DFT results

Task: estimate the r2SCAN meta-GGA result for orthorhombic ScZnAl$_2$ intermetallic [No. 63].
Answer: formation energy from the elements -0.40 eV per atom